Calculated properties

| Crystal | System | Theory | Remark | O-H stretching mode frequency (harmonic) [1/cm] | O–H distance [Å] | H Bader charge [e] |
|---|---|---|---|---|---|---|
| H_i defect in amorphous In-Ga-Zn oxide, cation ratio In:Ga:Zn = 2:1:1 | q = -1, H attached to an O that binds Zn at 2.07 Å, Zn at 2.07 Å and In at 2.45 Å, with the second-nearest O 2.05 Å from H | r2SCAN meta-GGA | a learned potential made the glass; this method's wavenumbers just missed their lab check | 3626 | 0.971 | 0.58 |
| H_i defect in amorphous In-Ga-Zn oxide, cation ratio In:Ga:Zn = 1:2:1 | charge state q = -1, hydroxyl with r(O–Ga) = 1.88, 1.98 Å and r(H···O) = 1.94 Å to the next O | r2SCAN meta-GGA | a learned potential made the glass; this method's wavenumbers just missed their lab check | 3662 | 0.969 | 0.59 |
| H_i defect in amorphous In-Ga-Zn oxide, cation ratio In:Ga:Zn = 1:3:2 | q = +1, H attached to an O that binds Zn at 2.00 Å, Zn at 2.06 Å and In at 2.26 Å, with the second-nearest O 1.54 Å from H | r2SCAN meta-GGA | a learned potential made the glass; this method's wavenumbers just missed their lab check | 2983 | 1.000 | 0.62 |
| H_i defect in amorphous In-Ga-Zn oxide, cation ratio In:Ga:Zn = 2:2:1 | charge state q = -1, hydroxyl with r(O–Ga) = 1.90, 2.03 Å and r(H···O) = 1.78 Å to the next O | r2SCAN meta-GGA | a learned potential made the glass; this method's wavenumbers just missed their lab check | 3243 | 0.989 | 0.62 |
| H_i defect in amorphous In-Ga-Zn oxide, cation ratio In:Ga:Zn = 5:1:6 | charge +1, hydroxyl O bonded to In at 2.15, 2.19 and 2.37 Å, next O at 2.42 Å from H | r2SCAN meta-GGA | a learned potential made the glass; this method's wavenumbers just missed their lab check | 3652 | 0.971 | 0.58 |
| interstitial hydrogen in amorphous indium zinc oxide (In:Zn = 1:1) | q = +1, H attached to an O that binds Zn at 1.90 Å, Zn at 2.03 Å and In at 2.35 Å, with the second-nearest O 1.71 Å from H | r2SCAN meta-GGA | a learned potential made the glass; this method's wavenumbers just missed their lab check | 2985 | 1.002 | 0.63 |
| interstitial H in a-InGaZnO4 at a reduced density of 5.24 g/cm³ | charge -1, hydroxyl O bonded to Zn at 2.01, 2.10 and 2.19 Å, next O at 1.91 Å from H | r2SCAN meta-GGA | a learned potential made the glass; this method's wavenumbers just missed their lab check | 3319 | 0.988 | 0.61 |
| interstitial hydrogen in amorphous gallium zinc oxide (Ga:Zn = 1:5) | charge +1, hydroxyl O bonded to Zn at 1.98, 1.98 and 2.04 Å, next O at 2.11 Å from H | r2SCAN meta-GGA | a learned potential made the glass; this method's wavenumbers just missed their lab check | 3708 | 0.967 | 0.60 |
| H interstitial in amorphous Ga2O3 | charge state q = -1, hydroxyl with r(O–Ga) = 1.85, 2.10 Å and r(H···O) = 1.8 Å to the next O | r2SCAN meta-GGA | a learned potential made the glass; this method's wavenumbers just missed their lab check | 3439 | 0.978 | 0.61 |
| H_i defect in amorphous In-Ga-Zn oxide, cation ratio In:Ga:Zn = 2:1:3 | hydrogen forming a hydroxyl on oxygen bound to Zn, In and Zn at 2.16, 2.19 and 2.28 Å, closest other O 2.09 Å from H, charge state -1 | r2SCAN meta-GGA | a learned potential made the glass; this method's wavenumbers just missed their lab check | 3562 | 0.974 | 0.57 |
| interstitial H in amorphous Ga-Zn oxide (Ga:Zn = 1:2) | charge -1, as a hydroxyl whose O is bonded to Zn at 1.92 Å, Zn at 2.01 Å, Zn at 2.09 Å, with the next O 1.42 Å from H | r2SCAN meta-GGA | a learned potential made the glass; this method's wavenumbers just missed their lab check | 2323 | 1.038 | 0.62 |
| H_i defect in amorphous In-Ga-Zn oxide, cation ratio In:Ga:Zn = 4:2:3 | charge state -1, H forms a hydroxyl on an O with one Zn (1.98 Å) and two In neighbours (2.23, 2.38 Å), nearest other O 2.15 Å from H | r2SCAN meta-GGA | a learned potential made the glass; this method's wavenumbers just missed their lab check | 3611 | 0.973 | 0.57 |
| interstitial hydrogen in amorphous indium zinc oxide (In:Zn = 5:1) | charge -1, hydroxyl O bonded to In at 2.28, 2.29 and 2.45 Å, next O at 1.64 Å from H | r2SCAN meta-GGA | a learned potential made the glass; this method's wavenumbers just missed their lab check | 3094 | 0.996 | 0.61 |
| H_i defect in amorphous In-Ga-Zn oxide, cation ratio In:Ga:Zn = 3:1:1 | charge state q = +1, hydroxyl with r(O–Ga) = 1.87, 1.88 Å and r(H···O) = 1.69 Å to the next O | r2SCAN meta-GGA | a learned potential made the glass; this method's wavenumbers just missed their lab check | 3072 | 0.998 | 0.65 |
| interstitial H in amorphous In-W oxide (In:W = 14:1) | charge +1, as a hydroxyl whose O is bonded to In at 2.09 Å, In at 2.12 Å, with the next O 1.59 Å from H | r2SCAN meta-GGA | a learned potential made the glass; this method's wavenumbers just missed their lab check | 3030 | 0.997 | 0.60 |
| H_i defect in amorphous In-Ga-Zn oxide, cation ratio In:Ga:Zn = 10:1:1 | charge -1, hydroxyl O bonded to In at 2.15, 2.27 and 2.48 Å, next O at 2.3 Å from H | r2SCAN meta-GGA | a learned potential made the glass; this method's wavenumbers just missed their lab check | 3680 | 0.969 | 0.57 |
| H_i defect in amorphous In-Ga-Zn oxide, cation ratio In:Ga:Zn = 1:3:6 | charge +1, hydroxyl O bonded to Zn at 1.98, 2.05 and 2.08 Å, next O at 1.61 Å from H | r2SCAN meta-GGA | a learned potential made the glass; this method's wavenumbers just missed their lab check | 3042 | 0.997 | 0.62 |
| H_i defect in amorphous In-Ga-Zn oxide, cation ratio In:Ga:Zn = 1:1:2 | hydrogen forming a hydroxyl on oxygen bound to Zn, In and Zn at 2.08, 2.10 and 2.22 Å, closest other O 1.56 Å from H, charge state -1 | r2SCAN meta-GGA | a learned potential made the glass; this method's wavenumbers just missed their lab check | 2711 | 1.016 | 0.60 |
| H_i defect in amorphous In-Ga-Zn oxide, cation ratio In:Ga:Zn = 2:3:1 | charge: -1, geometry: hydroxyl, O–Zn: 1.99 Å, O–In: 2.12 Å, H to next O: 1.78 Å | r2SCAN meta-GGA | a learned potential made the glass; this method's wavenumbers just missed their lab check | 3322 | 0.984 | 0.61 |
| interstitial H in amorphous In-Ga-Zn oxide (In:Ga:Zn = 1:4:1) | charge -1, as a hydroxyl whose O is bonded to In at 2.11 Å, In at 2.17 Å, with the next O 2.01 Å from H | r2SCAN meta-GGA | a learned potential made the glass; this method's wavenumbers just missed their lab check | 3561 | 0.974 | 0.60 |
| interstitial hydrogen in amorphous indium gallium oxide (In:Ga = 1:1) | charge: +1, geometry: hydroxyl, O–Ga: 1.88 Å, O–In: 2.12 Å, H to next O: 1.69 Å | r2SCAN meta-GGA | a learned potential made the glass; this method's wavenumbers just missed their lab check | 3109 | 0.994 | 0.63 |
| H interstitial in amorphous In2O3 | charge +1, hydroxyl O bonded to In at 2.19, 2.32 and 2.43 Å, next O at 1.9 Å from H | r2SCAN meta-GGA | a learned potential made the glass; this method's wavenumbers just missed their lab check | 3513 | 0.976 | 0.58 |
| interstitial hydrogen in amorphous gallium zinc oxide (Ga:Zn = 5:1) | charge state q = +1, hydroxyl with r(O–Ga) = 1.95, 1.99 Å and r(H···O) = 2.08 Å to the next O | r2SCAN meta-GGA | a learned potential made the glass; this method's wavenumbers just missed their lab check | 3530 | 0.977 | 0.61 |
| interstitial hydrogen in amorphous indium gallium oxide (In:Ga = 1:2) | charge: -1, geometry: hydroxyl, O–Ga: 1.95 Å, O–In: 2.21 Å, H to next O: 1.82 Å | r2SCAN meta-GGA | a learned potential made the glass; this method's wavenumbers just missed their lab check | 3336 | 0.985 | 0.60 |
| interstitial H in amorphous In-Ga oxide (In:Ga = 2:1) | charge -1, as a hydroxyl whose O is bonded to Ga at 1.94 Å, In at 2.33 Å, In at 2.62 Å, with the next O 1.49 Å from H | r2SCAN meta-GGA | a learned potential made the glass; this method's wavenumbers just missed their lab check | 2724 | 1.012 | 0.62 |
| interstitial hydrogen in amorphous indium zinc oxide (In:Zn = 1:5) | charge -1, hydroxyl O bonded to Zn at 1.98, 2.01 and 2.08 Å, next O at 1.71 Å from H | r2SCAN meta-GGA | a learned potential made the glass; this method's wavenumbers just missed their lab check | 3077 | 0.996 | 0.61 |
| interstitial hydrogen in amorphous indium zinc oxide (In:Zn = 1:3) | charge -1, hydroxyl O bonded to Zn at 2.03, 2.11 and 2.16 Å, next O at 2.41 Å from H | r2SCAN meta-GGA | a learned potential made the glass; this method's wavenumbers just missed their lab check | 3675 | 0.969 | 0.54 |
| interstitial hydrogen in amorphous indium zinc oxide (In:Zn = 2:1) | charge +1, hydroxyl O bonded to In at 2.19, 2.23 and 2.23 Å, next O at 1.75 Å from H | r2SCAN meta-GGA | a learned potential made the glass; this method's wavenumbers just missed their lab check | 3274 | 0.986 | 0.60 |
| H_i defect in amorphous In-Ga-Zn oxide, cation ratio In:Ga:Zn = 3:2:1 | charge: -1, geometry: hydroxyl, O–Ga: 1.92 Å, O–In: 2.13 Å, H to next O: 1.93 Å | r2SCAN meta-GGA | a learned potential made the glass; this method's wavenumbers just missed their lab check | 3586 | 0.971 | 0.58 |
| interstitial H in amorphous In-Ga-Sn-Zn oxide (In:Ga:Sn:Zn = 2:1:1:2) | charge: -1, geometry: hydroxyl, O–Zn: 1.98 Å, O–In: 2.08 Å, H to next O: 1.98 Å | r2SCAN meta-GGA | a learned potential made the glass; this method's wavenumbers just missed their lab check | 3464 | 0.979 | 0.61 |
| H_i defect in amorphous In-Ga-Zn oxide, cation ratio In:Ga:Zn = 2:1:2 | charge state +1, H forms a hydroxyl on an O with one Zn (2.09 Å) and two In neighbours (2.19, 2.20 Å), nearest other O 1.64 Å from H | r2SCAN meta-GGA | a learned potential made the glass; this method's wavenumbers just missed their lab check | 3016 | 0.998 | 0.61 |
| interstitial hydrogen in amorphous gallium zinc oxide (Ga:Zn = 2:1) | charge state q = -1, hydroxyl with r(O–Zn) = 1.98, 2.00 Å and r(H···O) = 1.96 Å to the next O | r2SCAN meta-GGA | a learned potential made the glass; this method's wavenumbers just missed their lab check | 3487 | 0.977 | 0.57 |